* clean GaAs(110) surface after uptake of 4.4 O atoms/nm², surface unit cell of 1.35 nm²: r2SCAN+rVV10 (remark: a rebuilt layer, which a real surface needn't reach; from a provisional projection) mean O-Ga ICOHP (added O bonded to 1 As and 1 Ga) -6.36 eV, mean O-Ga bond order ICOBI (added O bonded to 1 As and 1 Ga) 0.68, mean O-As ICOHP (added O bonded to 1 As and 1 Ga) -8.00 eV, mean O-As bond order ICOBI (added O bonded to 1 As and 1 Ga) 0.94
* initially bare GaN(10-10), after replacing 2 N by 3 O at 6.1 places per nm², surface unit cell of 0.99 nm²: r2SCAN+rVV10 (remark: from a provisional projection) mean O-Ga ICOHP (added O bonded to 3 Ga, with at least one of those over 0.6 Å above it) -5.42 eV, mean O-Ga bond order ICOBI (added O bonded to 3 Ga, with at least one of those over 0.6 Å above it) 0.57